First-principles data

r2SCAN gives w-AlN:Sc with Sc at 33.3% of cation sites ((0001) film, in-plane biaxial strain -3%, a single quasi-random Al₃₂Sc₁₆N₄₈ configuration) (remark: not checked against measurements) a static dielectric constant perpendicular to c at fixed strain of 9.21 and a static dielectric constant along c at fixed strain of 11.19.

vdW-DF2 predicts that TiBr₄ on Ru(0001)-(1×1)-H with H in fcc hollow sites (undissociated, 0.99 molecules/nm²) (remark: not checked against measurements) has an energy of adsorption, negative when adsorption is favorable of -0.47 eV.

r2SCAN+rVV10//rev-vdW-DF2 predicts that the reaction CH2CHCH* → CHCHCH* + H* on N/Ti-terminated TiN(100) (remark: not checked against measurements) has a surface reaction energy ΔE, each adsorbate in its own cell of 0.96 eV.

PBEsol + defect scattering theory predicts that V_Si in cubic Mo₃Si [Pm3̄n, #223] (remark: not checked against measurements) has a Δρ0/c in the dilute limit of 7.17 μΩ cm per at.%.

PBE0-D4//rev-vdW-DF2 gives solid Ga(C8H14NO)(NMe2)2 (C8H14NO has SMILES CC([O-])=CC(C)=NC(C)C) (molecular crystal, space group P21/c, 4 formula units per primitive cell) (remark: the same calculation in rev-vdW-DF2 missed its lab check on differences between like compounds) a static-lattice sublimation energy of 106.1 kJ mol⁻¹, a ΔH_sub(298 K) estimated as ΔE_static − 2RT of 101.2 kJ mol⁻¹ and a dispersion component (D4) of the static energy of sublimation of 113.7 kJ mol⁻¹.

transition-state theory on rev-vdW-DF2//r2SCAN+rVV10 gives the etch step CF3I(g) → CF3 (on 1 Hf and 1 O) + I (on 1 Hf) (CF3I breaking its C-I bond) on bare amorphous HfO2 (1.19 nm² cell) (remark: not checked against measurements; one patch of a glass that a learned potential made) a log10 of the rate per vacant site in s⁻¹ for barrier crossing from the gas phase, 1 Torr and 250 °C of -8.4, a log10 of the rate per vacant site in s⁻¹ for barrier crossing from the gas phase, 1 Torr and 600 °C of -4.4, a log10 k (k in s⁻¹) at 25 °C, starting from the adsorbed state of -16.4, a log10 k (k in s⁻¹) at 250 °C, starting from the adsorbed state of -4.0 and a log10 k (k in s⁻¹) at 600 °C, starting from the adsorbed state of 2.6.

LDA gives t-ZrO₂:Fe (P42/nmc) with 12.5% Fe on the cation sublattice and 3.12% charge-compensating V_O on the O sublattice (zero external stress, random alloy modelled by one Zr₂₈Fe₄O₆₂ SQS) (remark: the same calculation in r2SCAN+rVV10 missed its lab check; the tetragonal cell is distorted, and is tetragonal only on average; the gap is narrow, which makes responses unsure) an orientationally averaged static dielectric constant, clamped cell of 29.5, a smallest eigenvalue of the static εr tensor at zero strain change of 25.4, a middle principal static relative permittivity at fixed strain of 29.6 and a highest principal static relative permittivity at constant strain of 33.5.

LC-ωPBE-D3(BJ)/SMD//B3LYP-D4 gives the aqueous cleavage of the Si-N bond of Si(OH)3-NH2 (a cluster model of silicon nitride) by NH2OH (by its O) (microsolvated by 3 extra waters, 1 mol/L etchant, associative route) (remark: this method missed its lab check; the change with temperature is unreliable; ωB97M-V's Si-N barriers are far below those from measured etch rates) a common logarithm of the transition-state theory (TST) rate per bond per second in 1 molar etchant at 80 °C of 3.6.

rev-vdW-DF2 predicts that O in place of one Al atom 2.2 Å below the Al/Ir-terminated IrAl(110) surface (O relaxes off the site) (remark: this method missed its lab check on pure metals; metastable, as the impurity lies over 1 eV lower away from the site) has an O-for-Al substitutional energy with μ(O) = E(H₂O, gas) − E(H₂, gas) and μ(Al) = E(solid Al) per atom of 6.15 eV.

r2SCAN+rVV10 on rescaled rev-vdW-DF2 geometries gives the Al/Co-terminated (110) face of CoAl with one silicon atom substituted at a top-layer aluminum site (remark: the same calculation in rev-vdW-DF2 missed its lab check on pure metals; the slab may have a lower magnetic state) a formation energy of substitutional Si on the Al site (referenced to the elemental solids) of -0.39 eV and an energy change on moving the impurity to this site from an equivalent site 4.1 Å below the surface of -0.34 eV.

HSE06 ΔSCF on r2SCAN geometries predicts that an O atom (neighbours Ga at 1.85 Å (which has 5 O), Zn at 1.91 Å (4 O), In at 2.13 Å (7 O)) in amorphous In-Ga-Zn oxide (In:Ga:Zn = 1:2:1) (defect-free, quenched sample 2) (remark: not checked against measurements; a learned potential made the glass) has a core-electron binding energy shift ΔCEBE of O 1s from the O mean in the defect-free film of -0.71 eV.

transition-state theory with Eckart tunneling on r2SCAN-D4//ωB97X-D3(BJ) predicts that VCl₄ + Al(CH₃)₃ → V(CH₃)Cl₃ + Al(CH₃)₂Cl (gas-phase ligand exchange) (remark: not checked against measurements; part of the path wasn't followed, so the barrier may be higher; overstated, as the saddle lies below the reactants) has a base-10 logarithm of the limiting high-pressure rate constant k∞ in cm³ molecule⁻¹ s⁻¹ at 100 °C of -13.1, a base-10 logarithm of the limiting high-pressure rate constant k∞ in cm³ molecule⁻¹ s⁻¹ at 200 °C of -13.5, a base-10 logarithm of the limiting high-pressure rate constant k∞ in cm³ molecule⁻¹ s⁻¹ at 300 °C of -13.7 and a base-10 logarithm of the limiting high-pressure rate constant k∞ in cm³ molecule⁻¹ s⁻¹ at 400 °C of -13.8.

RPBE ΔSCF on r2SCAN+rVV10 geometries gives a Mo atom (in Cl4Mo; bonded to 4 Cl, and to 3 Cu of the surface) of the adsorbed product of the step MoCl5 → MoCl4* + Cl* on bare (111)-oriented copper surface (adsorption density 1.14 nm⁻²) (remark: its lab check passed, but had no case like this; its calibration, in a metal, may not carry over; the product may have lower forms; about the mean of a spin-split line; less sure for a transition metal in a compound) a Mo 3d5/2 BE (vs. EF, one-point calibration to experiment) of 228.02 eV.

BEEF-vdW on rev-vdW-DF2 geometries predicts that an ordered monolayer of the alcohol C4H10O (R-OH → RO* + ½ H2, R = butyl) on bare (110)-oriented tungsten surface (grafting density 3.54 molecules/nm², 1 per simulation cell) (remark: not checked against measurements) has a reaction energy per molecule relative to the uncoated surface and gas-phase molecules (negative = favorable) of -1.46 eV and a φ (uncoated substrate) of 5.06 eV.

ωB97M-V/SMD//B3LYP-D4 gives the third intermediate in the aqueous cleavage of the Si-N bond of Si(NH2)2-NH in the ring Si(NH2)2NH(SiH2NH)2 (a cluster model of silicon nitride) by water (helped by H3PO4) (3 further explicit waters, etchant at 1 mol/L, associative path; at this point: adduct) a Wiberg bond index of the Si–N bond to the leaving group of 0.49, a central Si atomic charge (IAO) of 1.75 e, an IAO atomic charge on the departing N atom of -0.96 e and a Si-O Wiberg bond order (new bond) of 0.80.

r2SCAN with HSE06 band edges + a polaron self-interaction correction predicts that Ti_Sn in rutile SnO₂ [P4₂/mnm, #136] (remark: such peaks were too low in GaN; this method missed its lab check on levels) has a PL peak position for radiative electron capture by the +1 charge state of 1.50 eV.

harmonic transition-state theory on optB88-vdW//rev-vdW-DF2 gives the decomposition of surface-bound MoF₆ to surface-bound MoF₅ and F on Mo(110) already carrying 10.7 F adatoms per nm² (surface cell area 1.12 nm²) (remark: the same calculation in rev-vdW-DF2 missed its lab check on clean surfaces' barriers; the layer rearranges into a higher form than its reference, and a lower one may exist; the layer has a lower arrangement that the search missed; DFT didn't follow the whole path; may be too fast, as any rise to the separated fragments isn't counted) a log10 of the rate constant of the forward reaction in s⁻¹ at 200 °C of 8.8, a log10 of the rate constant of the forward reaction in s⁻¹ at 300 °C of 9.3 and a log10 of the rate constant of the forward reaction in s⁻¹ at 400 °C of 9.7.

r2SCAN gives an O atom (neighbours Ga at 1.94 Å (which has 5 O), Ga at 2.00 Å (5 O), In at 2.18 Å (5 O), In at 2.22 Å (6 O)) in amorphous In-Ga-Zn-O (In:Ga:Zn = 4:2:3) (melt-quench model no. 1, without defects) (remark: not checked against measurements; a learned potential made the glass) a ΔEB(O 1s, initial state) with respect to the pristine-film O average of -0.12 eV.

detailed balance with unit sticking on r2SCAN+rVV10//rev-vdW-DF2 predicts that SiF₃I adsorbate on NiSi₂(111), Si-terminated (remark: the same calculation in rev-vdW-DF2 missed its lab check on binding energies) has a log10 of the thermal desorption rate constant k_des in s⁻¹ at 200 °C of 12.9, a log10 of the thermal desorption rate constant k_des in s⁻¹ at 300 °C of 13.4 and a log10 of the thermal desorption rate constant k_des in s⁻¹ at 400 °C of 13.7.

r2SCAN+rVV10 predicts that AlN (wurtzite), Mg content 16.7% and Si content 16.7% of cation sites ((0001) film, in-plane biaxial strain 0%, a single quasi-random Al₃₂Mg₈Si₈N₄₈ configuration) has a volume per cation site of 20.95 Å^3, an axial ratio c/a of 1.599, an average internal parameter u of 0.3819 and an average in-plane normal stress, (σ1 + σ2)/2, tension positive of 0.0 GPa.

ωB97M-V//ωB97X-D3(BJ) predicts that GeCl(NH₂)₂⁺ → Ge(NH₂)₂⁺ + Cl (gas phase) (remark: not checked against measurements) has a 0 K dissociation energy of 3.84 eV.

RPBE predicts that Luᵢ in orthorhombic LuSi [Cmcm, #63] (remark: not checked against measurements; its lowest form is Lu on Si's site plus Si interstitial) has an effective defect formation energy in the stoichiometric compound at 300 °C of 6.15 eV.

LDA gives HfO₂ (polar orthorhombic Pca2₁) doped with Pr on 12.5% of the cation sublattice and charge-balanced by vacancies on 3.12% of O sites (zero external stress, random alloy modelled by one Hf₂₈Pr₄O₆₂ SQS) (remark: the polar phase is strongly distorted) an orientationally averaged static dielectric constant, clamped cell of 24.2, a κ along the long axis a (static, fixed strain) of 21.2, a low-frequency dielectric constant along [010], clamped cell of 25.7 and a static dielectric tensor component ε33 at fixed strain, with 3 along the polar axis c of 25.6.

harmonic transition-state theory on r2SCAN+rVV10//rev-vdW-DF2 predicts that SiH₄* → SiH₃* + H* on the Si-terminated TaSi₂(101̄2) surface (remark: the same calculation in rev-vdW-DF2 missed its lab check on barriers) has a log10 of the rate constant of the forward reaction in s⁻¹ at 200 °C of 12.9, a log10 of the rate constant of the forward reaction in s⁻¹ at 300 °C of 13.0, a log10 of the rate constant of the forward reaction in s⁻¹ at 400 °C of 13.0, a log10(k_rev/s⁻¹) at 300 °C, per site at unit coverages of 8.1 and a log10 of the reaction probability per gas-surface collision at 300 °C of 0.0.